[DFT-PBEsol] Ba₄Sn₂SO₇ in C2/m: bulk elastic modulus = 85 GPa
[SevenNet-l3i5 (machine-learned potential)] Ti2Co3Ag2 in R3m: bulk elastic modulus = 111 GPa
[SevenNet-0 (machine-learned potential)] Cs₂InH₄F in P4/mmm: bulk elastic modulus = 16 GPa
[DFT-PBEsol] MgSn₂Sb₂ in R-3m, at the lattice parameters of MgSn₂As₂: bulk elastic modulus = 95 GPa
[PET-OMAD-S+D3(BJ) (machine-learned potential)] AgCuZnSiS₄ in I-4: bulk elastic modulus = 88 GPa
[DFT (LDA)] Ti₂CrIr₂NiGa₂ in P-4m2: bulk elastic modulus = 232 GPa
[PET-MAD-S 1.6 (machine-learned potential)] CdZn5SSe5 in P3m1: bulk elastic modulus = 60 GPa
[PET-MAD-S 1.6 (machine-learned potential)] In₅AuSb₆ in C222: bulk elastic modulus = 47 GPa
[PET-OMat-S (machine-learned potential)] Mo₃MnIn₂C₂ in P3m1: bulk elastic modulus = 155 GPa
[DFT-PBEsol] HfWTi₂Si₄ in Pmm2: bulk elastic modulus = 160 GPa
[SevenNet-l3i5 (machine-learned potential)] SrHfTeO₆ in P312, at the lattice parameters of SrPtTeO₆: bulk elastic modulus = 100 GPa
[DFT-r2SCAN] FeNi₅ in P-62m: bulk elastic modulus = 214 GPa